{"compound": "interstitial hydrogen near the 4H-SiC(11̄00)/SiO₂ interface", "system": "0.9 Å into the amorphous SiO2 from interface 1, bonded to 1 O at charge +1, bonded to 1 O at charge -1", "method": "HSE06", "remark": "one site in one model; a metastable level; the H stays a proton, with its electrons on the stack's own atoms; this method missed its lab check; includes rebonding", "vertical 0-to-+1 level measured from the valence band maximum of 4H-SiC [eV]": 0.06, "relaxation energy after the vertical transition from charge 0 to +1 [eV]": 1.66, "offset ΔQ of the potential energy minima in the configuration coordinate diagram, +1/0 [amu^½ Å]": 4.6}